Simulation summary

r²SCAN gives the Re-vacancy pair (Re<sub>W</sub>–Vac<sub>Se</sub>) in 2H-tungsten(IV) selenide (2H polytype, experimental lattice constants, charge state -1) a Se Bader charge (mean of 2 atoms, 4.1 Å from defect centre) of -0.56 e, a W Bader charge (mean of 2 atoms, 4.2 Å from defect centre) of 1.08 e and a Se Bader charge (mean of 2 atoms, 4.2 Å from defect centre) of -0.57 e.